Calculated properties

zincblende cadmium selenide by PBE+D3(BJ) -> shear modulus (Hill average) 14.04 GPa, Young's modulus (Hill average) 38.58 GPa, elastic constant C11 61.10 GPa, elastic constant C12 45.62 GPa, elastic constant C44 20.91 GPa; vs lab value: CdSe (F-43m): Young's modulus 53 GPa (film, on GaSb (211)B substrate, nanoindentation); CdSe (P63mc): shear modulus 15.3 GPa